With r²SCAN, we obtain for Ba3DyRu2O9 (P63/mmc) an ab-plane hole mass of 3.1 mₑ.

Calculations on C₁₄H₁₆CoN₆O₄S₂ (P1̄, triclinic) with r2SCAN+rVV10 yield a hole effective mass at 17° from [101] of 39 mₑ.

With r²SCAN, we obtain for Ag₂SiS₃ (P2₁/c, monoclinic) a hole effective mass perpendicular to the ab plane of 1.3 mₑ, a mh* along a of 2.6 mₑ and a hole mass along the b-axis of 2.6 mₑ.

Calculations on SmEr₃S₆ (P2₁/m, monoclinic) with r²SCAN yield a hole effective mass at 2° from [101̄] of 0.34 mₑ, a hole mass along the b-axis of 1.6 mₑ and a hole effective mass at 4° from [101] of 2.0 mₑ.